Simulation summary

We ran DFT-r2SCAN on the (021) surface of Ga3Hf4N3Y2 (Cmcm, No. 63) and found that its surface energy is 1.72 J/m2.